Ta2AlC (P63/mmc), F trapped at a vacancy of Al by RPBE on rescaled r2SCAN geometries (remark: not checked against measurements) → log10 of the vacancy-to-host-atom ratio at which half of the fluorine is trapped at 100 °C -15.7, log10 of the vacancy-to-host-atom ratio at which half of the fluorine is trapped at 400 °C -9.1, log10 of the vacancy-to-host-atom ratio at which half of the fluorine is trapped at 800 °C -6.0
NbC (Fm3̄m, No. 225), V_Nb–F complex by r²SCAN (remark: not checked against measurements) → log10 of the vacancy-to-host-atom ratio at which half of the fluorine is trapped at 100 °C -47.8, log10 of the vacancy-to-host-atom ratio at which half of the fluorine is trapped at 400 °C -26.6, log10 of the vacancy-to-host-atom ratio at which half of the fluorine is trapped at 800 °C -16.8